First-principles data

Formula & Case & Functional & Remark & Nearest-neighbor distance from the molecule's Hf to inhibitor O [Å] & Precursor Hf height above the top non-hydrogen atom of the undisturbed layer [Å] & q$_{Bader}$ of the adsorbed molecule [e] \\
\hline
bare Ru(0001) & HfCl4 adsorbed on a full inhibitor layer of methanesulfonic acid (bound by MeSO3H → CH3SO3* + ½ H2; 5.7 per nm²), less one molecule per cell,, 1.57 nm² cell & r2SCAN+rVV10 & a better pose may have been missed; the inhibitors move aside, over an unknown barrier & 2.08 & 1.4 & -0.11 \\
amorphous Si$_{3}$N$_{4}$ with 4.3×10¹⁴ cm⁻² NH$_{2}$ and 4.3×10¹⁴ cm⁻² NH & Hf(NO3)4 adsorbed on a full inhibitor layer of acetylacetone (enol) (bound by Hacac + NH2* → C5H7O2* + NH3; 3.4 per nm²), less one molecule per cell,, 1.16 nm² cell & r2SCAN+rVV10 & one patch of a glass that a learned potential made; the slab has a lower form & 2.13 & 1.2 & -0.18 \\
clean (111) facet of Cu & tetraisopropoxohafnium adsorbed on a full inhibitor layer of acetylacetone (enol) (bound by Hacac → C5H7O2* + ½ H2; 2.7 per nm²), 1.48 nm² cell & r2SCAN+rVV10 & the inhibitors move aside, over an unknown barrier & 2.20 & 1.9 & -0.01 \\
clean (110) facet of W & HfCl4 adsorbed on a full inhibitor layer of methanesulfonic acid (bound by MeSO3H → CH3SO3* + ½ H2; 6.1 per nm²), less one molecule per cell,, 1.48 nm² cell & r2SCAN+rVV10 & - & 2.17 & 2.1 & -0.06 \\